KPrTe2 (R-3m)
functional: r2SCAN+rVV10
ab-plane hole mass: 0.41 mₑ
mh* along c: 1.9 mₑ

Sr3Ge2N2 (P21/m)
functional: r2SCAN
real dielectric function ε1(633 nm): 9.1
Im(ε) at 633 nm: 2.5

intermetallic Mg₃Pd₂Au₃ (Pmmm, No. 47)
functional: r2SCAN
interband part of Im ε(ω) at a photon energy of 3 eV: 8.0
interband part of Im ε(ω) at a photon energy of 5 eV: 4.5

Sr2Cu3GaGe4 (P-4m2)
functional: r2SCAN
bare intraband plasma frequency ħω_p: 4.63 eV
lowest principal unscreened plasma frequency: 2.72 eV
lowest-energy plasmon: 13.89 eV
total solar absorptance of an opaque surface: 43 %
visible light transmission (VLT) through a 10 nm film: 30 %
width of the photon-energy range with hyperbolic dispersion: 0.00 eV

Rb₃CmV₂O₈ (P-3m1, No. 164)
functional: r2SCAN
CBM effective mass: 2.00 mₑ

Y₄SbSe₂ (Cmcm, No. 63), 121Sb Mössbauer parameters
functional: r2SCAN+rVV10
antimony isomer shift referenced to InSb: 1.57 mm/s
quadrupole coupling eQV_zz at the Sb site: -6.19 mm/s
principal component of the electric field gradient at the antimony site: 14.1 ×10²¹ V/m²
EFG asymmetry parameter η at the Sb site: 0.90

hafnium titanium tantalum nitride (Hf₂TiTaN) (P4/mmm, No. 123)
functional: r2SCAN
orbital-resolved DOS at EF for Hf 5d (eV⁻¹ per Hf atom): 0.45
orbital-resolved DOS at EF for Ti 3d (eV⁻¹ per Ti atom): 0.59
orbital-resolved DOS at EF for Ta 5d (eV⁻¹ per Ta atom): 0.80
orbital-resolved DOS at EF for N 2p (eV⁻¹ per N atom): 0.022

intermetallic Sr₂Ru₅Ga₉ (I4/mmm, No. 139)
functional: r2SCAN
Ru 4d orbital occupancy per atom: 7.5
barycentre of the filled part of the Ru 4d band referenced to the Fermi energy: -2.11 eV
Ga 4s orbital occupancy per atom: 1.1
barycentre of the filled part of the Ga 4s band referenced to the Fermi energy: -6.79 eV
Ga 4p orbital occupancy per atom: 2.1
barycentre of the filled part of the Ga 4p band referenced to the Fermi energy: -3.42 eV